Computed values

Task: estimate the r2SCAN result for Ag2MnTeO6 (P-31c).
Answer: calculated density 6.47 g/cm3, formation energy ΔEcp relative to the most competing phases -34 meV atom⁻¹ and cohesive energy per atom 3.94 eV/atom

Task: estimate the r²SCAN+rVV10 result for alpha-GeSe (No. 62).
Answer: calculated density 5.32 g/cm3, formation energy ΔEcp relative to the most competing phases 30 meV atom⁻¹ and cohesive energy per atom 3.59 eV/atom
In the lab, it shows a density of 5.56 g/cm³ (orthorhombic) and a cohesive energy of 642 kJ/mol (heats of formation).

Q: What does r2SCAN give for hexagonal ReB2 (P63/mmc)?
A: The calculated density is 12.68 g/cm3, the formation energy ΔEcp relative to the most competing phases is -92 meV atom⁻¹, the cohesive energy per atom is 7.10 eV/atom and the DOS at EF is 0.20 per eV per atom.
Experimentally, ReB2 (P63/mmc) has a density of 12.68 g/cm³ (hexagonal, theoretical density from lattice).

Q: What does LDA give for Pd2Zn (I4/mmm)?
A: The calculated density is 11.38 g/cm3, the formation energy ΔEcp relative to the most competing phases is 11 meV atom⁻¹ and the DOS at EF is 0.31 per eV per atom.

Task: estimate the r2SCAN result for monoclinic AsAu2SbTe2 (No. 14).
Answer: calculated density 8.56 g/cm3, formation energy ΔEcp relative to the most competing phases 5 meV atom⁻¹ and cohesive energy per atom 2.90 eV/atom

Q: What does r2SCAN give for hexagonal AlLiN8Si3W2 (No. 194)?
A: The calculated density is 6.32 g/cm3, the formation energy ΔEcp relative to the most competing phases is 13 meV atom⁻¹ and the cohesive energy per atom is 6.05 eV/atom.

Q: What does r²SCAN+rVV10 give for rhombohedral Dy2H4S (No. 166)?
A: The calculated density is 7.35 g/cm3.

Task: estimate the r2SCAN result for monoclinic AsPPd (No. 9).
Answer: calculated density 6.38 g/cm3, formation energy ΔEcp relative to the most competing phases 28 meV atom⁻¹ and cohesive energy per atom 3.84 eV/atom

Task: estimate the r2SCAN result for LiGa2Al4SnAs7 (R3m).
Answer: calculated density 4.24 g/cm3, formation energy ΔEcp relative to the most competing phases 8 meV atom⁻¹ and cohesive energy per atom 3.53 eV/atom

Task: estimate the r2SCAN result for trigonal Be3N4Nb2 (No. 164).
Answer: calculated density 5.76 g/cm3, formation energy ΔEcp relative to the most competing phases 24 meV atom⁻¹, cohesive energy per atom 6.06 eV/atom and DOS at EF 0.05 per eV per atom

Task: estimate the r2SCAN result for Na2Ba4Sn7Sb2O24 (P-1).
Answer: calculated density 5.68 g/cm3, formation energy ΔEcp relative to the most competing phases 67 meV atom⁻¹ and cohesive energy per atom 4.81 eV/atom

Q: What does r2SCAN give for hexagonal B4ScTb (No. 191)?
A: The calculated density is 6.15 g/cm3, the formation energy ΔEcp relative to the most competing phases is 22 meV atom⁻¹ and the DOS at EF is 0.30 per eV per atom.

Task: estimate the r2SCAN result for B1 AlP.
Answer: calculated density 2.99 g/cm3, formation energy ΔEcp relative to the most competing phases 369 meV atom⁻¹, cohesive energy per atom 3.86 eV/atom and DOS at EF 0.31 per eV per atom
Experiment gives AlP (F-43m) a cohesive energy of 193 kcal/mol (four-coordinate structure). Experiment gives AlP (zincblende, F-43m) a density of 2.42 g/cm³ (298 K).

Task: estimate the r2SCAN result for monoclinic Hg2In4MnSn2 (No. 10).
Answer: calculated density 8.41 g/cm3, formation energy ΔEcp relative to the most competing phases 44 meV atom⁻¹, cohesive energy per atom 2.23 eV/atom and DOS at EF 0.40 per eV per atom

Task: estimate the r2SCAN result for KSr2Ta3O9 (P4/mmm).
Answer: calculated density 7.69 g/cm3, formation energy ΔEcp relative to the most competing phases 21 meV atom⁻¹, cohesive energy per atom 6.66 eV/atom and DOS at EF 0.20 per eV per atom

Q: What does r²SCAN+rVV10 give for cubic PtSiTi (No. 216)?
A: The calculated density is 8.97 g/cm3, the formation energy ΔEcp relative to the most competing phases is 35 meV atom⁻¹ and the cohesive energy per atom is 6.32 eV/atom.

Q: What does r2SCAN give for rhombohedral Co2Cr2Ga7Rh2 (No. 166)?
A: The calculated density is 8.54 g/cm3, the formation energy ΔEcp relative to the most competing phases is 14 meV atom⁻¹, the cohesive energy per atom is 3.97 eV/atom and the DOS at EF is 0.30 per eV per atom.

Q: What does r2SCAN give for pyrite-type NiS2 (No. 205)?
A: The calculated density is 4.42 g/cm3, the formation energy ΔEcp relative to the most competing phases is -52 meV atom⁻¹ and the cohesive energy per atom is 3.95 eV/atom.
Experimentally, it has a density of 4.435 g/cm³ (300 K).

Q: What does PBEsol give for hexagonal Co3Ge2Mn3Te4 (No. 187)?
A: The calculated density is 7.56 g/cm3, the formation energy ΔEcp relative to the most competing phases is 78 meV atom⁻¹ and the DOS at EF is 0.74 per eV per atom.

Task: estimate the r2SCAN result for MgCu2-type Fe2Y.
Answer: calculated density 6.68 g/cm3, formation energy ΔEcp relative to the most competing phases 56 meV atom⁻¹, cohesive energy per atom 4.44 eV/atom and DOS at EF 1.14 per eV per atom

Task: estimate the r²SCAN+D4 result for monoclinic AsBiO3 (No. 7).
Answer: calculated density 7.13 g/cm3 and formation energy ΔEcp relative to the most competing phases 24 meV atom⁻¹

Task: estimate the r2SCAN result for trigonal Ba2Cu2KRb3 (No. 143).
Answer: calculated density 2.28 g/cm3, formation energy ΔEcp relative to the most competing phases 14 meV atom⁻¹, cohesive energy per atom 1.88 eV/atom and DOS at EF 0.78 per eV per atom

Task: estimate the r2SCAN result for zinc blende CGe (No. 216).
Answer: calculated density 5.90 g/cm3 and cohesive energy per atom 5.38 eV/atom

Q: What does r²SCAN+D4 give for trigonal Ge3S8Se3W4 (No. 143)?
A: The calculated density is 5.98 g/cm3 and the formation energy ΔEcp relative to the most competing phases is 37 meV atom⁻¹.

Q: What does r²SCAN+rVV10 give for tetragonal KPo4Te3 (No. 123)?
A: The calculated density is 7.34 g/cm3, the cohesive energy per atom is 2.47 eV/atom and the DOS at EF is 0.462 per eV per atom.

Q: What does r²SCAN+rVV10 give for alpha-SnSe (Pnma)?
A: The calculated density is 6.04 g/cm3, the formation energy ΔEcp relative to the most competing phases is -91 meV atom⁻¹ and the cohesive energy per atom is 3.56 eV/atom.
Measurements on it find a density of 6.179 g/cm³ and a cohesive energy of 619 kJ/mol (heats of formation).

Task: estimate the r2SCAN result for Cu2ZnSiTe2S2 (C2).
Answer: calculated density 5.12 g/cm3, formation energy ΔEcp relative to the most competing phases 54 meV atom⁻¹ and cohesive energy per atom 3.46 eV/atom

Task: estimate the r²SCAN+rVV10 result for cinnabar (HgS) (P3121).
Answer: calculated density 8.11 g/cm3, formation energy ΔEcp relative to the most competing phases -158 meV atom⁻¹ and cohesive energy per atom 2.15 eV/atom
As measured, HgS (P3121) has a density of 8.09 g/cm³ (cinnabar). As measured, HgS (phase not stated) has a cohesive energy of 391 kJ/mol (heats of formation).

Q: What does r2SCAN give for monoclinic GaGeN3Zn (No. 4)?
A: The calculated density is 6.10 g/cm3, the formation energy ΔEcp relative to the most competing phases is 14 meV atom⁻¹ and the cohesive energy per atom is 4.19 eV/atom.

Q: What does r²SCAN+rVV10 give for CsSiI3 (R3m)?
A: The calculated density is 4.38 g/cm3, the formation energy ΔEcp relative to the most competing phases is 122 meV atom⁻¹ and the cohesive energy per atom is 2.78 eV/atom.

Task: estimate the r²SCAN+rVV10 result for orthorhombic Ag3NaO6Si2 (No. 29).
Answer: calculated density 5.19 g/cm3, formation energy ΔEcp relative to the most competing phases 43 meV atom⁻¹ and cohesive energy per atom 4.93 eV/atom

Task: estimate the r2SCAN result for monoclinic MgNb6O16 (No. 8).
Answer: calculated density 5.10 g/cm3, formation energy ΔEcp relative to the most competing phases 52 meV atom⁻¹ and cohesive energy per atom 6.59 eV/atom